DFT results

Crystal; System; Method; Remark; Harmonic free energy of adsorption at 10 Pa (200 °C) [eV]; Harmonic free energy of adsorption at 10 Pa (300 °C) [eV]; Harmonic free energy of adsorption at 10 Pa (400 °C) [eV]
Hacac adsorbed on Co/Si-terminated CoSi2(110); Hacac: acetylacetone (enol); rev-vdW-DF2; this method missed its lab check on binding energies; -0.03; 0.31; 0.63
CF2O adsorbate on Pt(111); -; r²SCAN+rVV10//rev-vdW-DF2; the same calculation in rev-vdW-DF2 missed its lab check on binding energies; 0.76; 0.97; 1.17
Ni(dmap)2 adsorbed on Ni/Si-terminated NiSi(111); dmap: 1-dimethylamino-2-propoxide; rev-vdW-DF2; "this method missed its lab check on binding energies; some starts fell apart, so it may be short-lived"; -3.36; -3.08; -2.81
CH3C(CH2)OH adsorbed on Al/Cu-terminated η2-CuAl(001) (axes b < c < a); -; optB88-vdW//rev-vdW-DF2; the same calculation in rev-vdW-DF2 missed its lab check on binding energies; -0.50; -0.22; 0.06
CH3CH(CH3)NCHCHNC(CH2)CH3 adsorbed on Al-terminated NiAl(100); -; r²SCAN+rVV10//rev-vdW-DF2; the same calculation in rev-vdW-DF2 missed its lab check on binding energies; -3.73; -3.38; -3.03
Rh(C2H4)2Cp adsorbed on Rh(100); -; optB88-vdW//rev-vdW-DF2; "the same calculation in rev-vdW-DF2 missed its lab check on binding energies; an adsorbate's ring lies on the surface, and has nearly left its metal; some starts fell apart, so it may be short-lived"; -1.98; -1.69; -1.40
Al(C2H5)F2 on the Al-terminated (110) surface of D0₂₃ ZrAl3; -; r²SCAN+rVV10//rev-vdW-DF2; the same calculation in rev-vdW-DF2 missed its lab check on binding energies; -0.96; -0.68; -0.40
N2 adsorbate on Ir(100); -; RPBE//rev-vdW-DF2; the same calculation in rev-vdW-DF2 missed its lab check on binding energies; 0.82; 1.03; 1.25
SiClI3 on the Mo/Si-terminated (110) surface of tetragonal MoSi2; -; r²SCAN+rVV10//rev-vdW-DF2; the same calculation in rev-vdW-DF2 missed its lab check on binding energies; -1.64; -1.37; -1.10
SiF3N(CH3)2 adsorbed on the Si/Ti-terminated Ti5Si3(0001) surface; -; rev-vdW-DF2; "this method missed its lab check on binding energies; the program warned about an electronic state"; -0.63; -0.33; -0.04
(110)-oriented RuAl with Al(N(CH3)2)2F adsorbed on its Al/Ru-terminated surface; -; optB88-vdW//rev-vdW-DF2; the same calculation in rev-vdW-DF2 missed its lab check on binding energies; -1.35; -1.03; -0.72
Hacac adsorbed on Al-terminated Ni2Al3(10-11); Hacac: acetylacetone (enol); rev-vdW-DF2; this method missed its lab check on binding energies; -1.30; -0.99; -0.68